compound & case & method & remark & result \\
\hline
amorphous indium gallium zinc oxide with an atomic ratio of In:Ga:Zn = 2:1:2 & O atom (neighbours Zn at 1.99 Å (which has 5 O), In at 2.18 Å (5 O), In at 2.24 Å (5 O), In at 2.26 Å (6 O)), defect-free, melt-quenched sample 6, broadened by 1 eV, energy scale aligned to the experimental peak of ZnO & r²SCAN with a full core hole & not checked against measurements; a learned potential made the glass & oxygen K-edge photoabsorption cross section at peak 1 of 4 1.06 Mb; oxygen K-edge photoabsorption cross section at peak 2 of 4 0.68 Mb; O K-edge XAS peak height (absolute cross section, 3rd of 4 peaks) 0.38 Mb; O K-edge XAS peak cross-section (peak 4 of 4) 0.39 Mb \\
amorphous In-Ga-Zn oxide (In:Ga:Zn = 1:1:2) & O atom (neighbours Zn at 1.88 Å (which has 3 O), In at 2.12 Å (5 O), In at 2.19 Å (5 O); 2.44 Å from the defect) at an O vacancy (charge +2; the missing O was bonded to 1 In and 3 Zn; nearest metals In at 2.1 Å, Zn at 2.3 Å, Zn at 2.5 Å, Zn at 2.8 Å and Ga at 3.4 Å), 1 eV broadening, energy scale calibrated to ZnO's measured peak & r²SCAN with a full core hole & not checked against measurements; a learned potential made the glass & oxygen K-edge photoabsorption cross section at peak 1 of 3 1.05 Mb; oxygen K-edge photoabsorption cross section at peak 2 of 3 0.64 Mb; O K-edge XAS peak height (absolute cross section, 3rd of 3 peaks) 0.66 Mb \\
amorphous oxide of Ga and Zn in the atomic ratio 5:1 & O atom (neighbours Ga at 1.81 Å (which has 4 O), Ga at 1.82 Å (4 O), Zn at 2.09 Å (4 O)), defect-free, melt-quenched sample 8, broadened by 1 eV, energy scale aligned to the experimental peak of ZnO & LAK with a full core hole on r²SCAN geometries & not checked against measurements; a learned potential made the glass & oxygen K-edge photoabsorption cross section at peak 1 of 2 1.11 Mb; oxygen K-edge photoabsorption cross section at peak 2 of 2 0.73 Mb \\
amorphous indium gallium zinc oxide with an atomic ratio of In:Ga:Zn = 3:2:1 & O atom (neighbours Ga at 1.86 Å (which has 4 O), Zn at 1.99 Å (4 O), In at 2.04 Å (4 O)), defect-free, melt-quenched sample 5, broadened by 1 eV, energy scale aligned to the experimental peak of ZnO & LAK with a full core hole on r²SCAN geometries & not checked against measurements; a learned potential made the glass & oxygen K-edge photoabsorption cross section at peak 1 of 4 0.91 Mb; oxygen K-edge photoabsorption cross section at peak 2 of 4 0.84 Mb; O K-edge XAS peak height (absolute cross section, 3rd of 4 peaks) 0.46 Mb; O K-edge XAS peak cross-section (peak 4 of 4) 0.41 Mb \\
InGaZnO4 in a low-density amorphous state at 5.53 g/cm³ & O atom (neighbours Ga at 1.90 Å (which has 4 O), Ga at 1.95 Å (4 O), Zn at 2.09 Å (4 O), In at 2.31 Å (4 O); 2.86 Å from the defect) at an O vacancy (charge +2; the missing O was bonded to 1 In and 2 Ga; nearest metals In at 2.1 Å, Ga at 2.6 Å, Ga at 2.6 Å, In at 3.3 Å and Zn at 3.4 Å), broadening width 1 eV, energies corrected to reproduce the experimental peak in ZnO & LAK with a full core hole on r²SCAN geometries & not checked against measurements; a learned potential made the glass & oxygen K-edge photoabsorption cross section at peak 1 of 2 1.51 Mb; oxygen K-edge photoabsorption cross section at peak 2 of 2 0.56 Mb \\
amorphous oxide of Ga and Zn in the atomic ratio 2:1 & O atom (neighbours Ga at 1.87 Å (which has 4 O), Ga at 1.88 Å (5 O), Zn at 1.96 Å (3 O)), defect-free, melt-quenched sample 4, broadened by 1 eV, energy scale aligned to the experimental peak of ZnO & r²SCAN with half a core hole & not checked against measurements; a learned potential made the glass & oxygen K-edge photoabsorption cross section at peak 1 of 3 1.09 Mb; oxygen K-edge photoabsorption cross section at peak 2 of 3 1.21 Mb; O K-edge XAS peak height (absolute cross section, 3rd of 3 peaks) 0.45 Mb \\
amorphous In-Ga-Zn oxide (In:Ga:Zn = 3:1:2) & O atom (neighbours Zn at 1.95 Å (which has 4 O), In at 2.13 Å (5 O), In at 2.16 Å (5 O), In at 2.17 Å (6 O); 2.59 Å from the defect) at an O vacancy (charge 0; the missing O was bonded to 4 In; nearest metals In at 2.0 Å, In at 2.1 Å, In at 2.2 Å, In at 2.6 Å and Ga at 3.5 Å), 1 eV broadening, energy scale calibrated to ZnO's measured peak & r²SCAN with half a core hole & not checked against measurements; a learned potential made the glass; includes a lasting rearrangement of the glass & oxygen K-edge photoabsorption cross section at peak 1 of 4 0.84 Mb; oxygen K-edge photoabsorption cross section at peak 2 of 4 0.73 Mb; O K-edge XAS peak height (absolute cross section, 3rd of 4 peaks) 0.97 Mb; O K-edge XAS peak cross-section (peak 4 of 4) 0.69 Mb \\
amorphous In-Zn oxide (In:Zn = 1:5) & O atom (neighbours Zn at 1.96 Å (which has 4 O), Zn at 2.01 Å (4 O), Zn at 2.04 Å (4 O), In at 2.17 Å (3 O); 2.91 Å from the defect) at an O vacancy (charge 0; the missing O was bonded to 2 In and 2 Zn; nearest metals In at 1.7 Å, Zn at 1.9 Å, Zn at 2.1 Å, In at 2.9 Å and Zn at 3.2 Å), 1 eV broadening, energy scale calibrated to ZnO's measured peak & LAK with a full core hole on r²SCAN geometries & not checked against measurements; a learned potential made the glass; it may ionize in a larger cell & oxygen K-edge photoabsorption cross section at peak 1 of 3 0.94 Mb; oxygen K-edge photoabsorption cross section at peak 2 of 3 1.07 Mb; O K-edge XAS peak height (absolute cross section, 3rd of 3 peaks) 0.42 Mb \\
amorphous oxide of In and Ga in the atomic ratio 3:1 & O atom (neighbours Ga at 1.87 Å (which has 4 O), In at 2.19 Å (6 O), In at 2.33 Å (6 O), In at 2.46 Å (7 O)), defect-free, melt-quenched sample 7, broadened by 1 eV, energy scale aligned to the experimental peak of ZnO & r²SCAN with a full core hole & not checked against measurements; a learned potential made the glass & oxygen K-edge photoabsorption cross section at peak 1 of 2 1.26 Mb; oxygen K-edge photoabsorption cross section at peak 2 of 2 1.06 Mb \\
amorphous oxide of In and Ga in the atomic ratio 1:2 & O atom (neighbours Ga at 1.86 Å (which has 4 O), Ga at 2.12 Å (5 O), In at 2.18 Å (6 O), In at 2.20 Å (6 O)), defect-free, melt-quenched sample 1, broadened by 1 eV, energy scale aligned to the experimental peak of ZnO & r²SCAN with a full core hole & not checked against measurements; a learned potential made the glass & oxygen K-edge photoabsorption cross section at peak 1 of 3 1.44 Mb; oxygen K-edge photoabsorption cross section at peak 2 of 3 0.70 Mb; O K-edge XAS peak height (absolute cross section, 3rd of 3 peaks) 0.51 Mb \\
amorphous oxide of In and Zn in the atomic ratio 1:2 & O atom (neighbours Zn at 2.02 Å (which has 4 O), Zn at 2.06 Å (4 O), Zn at 2.09 Å (4 O), In at 2.12 Å (5 O); 2.34 Å from the defect) at an O vacancy (charge +2; the missing O was bonded to 3 In and 2 Zn; nearest metals Zn at 2.2 Å, In at 2.4 Å, In at 2.4 Å, Zn at 2.4 Å and In at 2.6 Å), broadening width 1 eV, energies corrected to reproduce the experimental peak in ZnO & r²SCAN with a full core hole & not checked against measurements; a learned potential made the glass & oxygen K-edge photoabsorption cross section at peak 1 of 2 1.29 Mb; oxygen K-edge photoabsorption cross section at peak 2 of 2 0.56 Mb \\
amorphous oxide of Ga and Zn in the atomic ratio 1:1 & O atom (of a hydroxyl; neighbours Zn at 1.96 Å (which has 4 O), Zn at 2.04 Å (4 O), Zn at 2.12 Å (4 O); H at 0.979 Å; 0.98 Å from the defect) at interstitial H (charge +1; as a hydroxyl; nearest metals Zn at 2.4 Å, Zn at 2.4 Å, Zn at 2.6 Å, Ga at 2.7 Å and Zn at 2.7 Å), broadening width 1 eV, energies corrected to reproduce the experimental peak in ZnO & LAK with a full core hole on r²SCAN geometries & not checked against measurements; a learned potential made the glass; includes a lasting rearrangement of the glass & oxygen K-edge photoabsorption cross section at peak 1 of 3 1.33 Mb; oxygen K-edge photoabsorption cross section at peak 2 of 3 1.28 Mb; O K-edge XAS peak height (absolute cross section, 3rd of 3 peaks) 0.48 Mb \\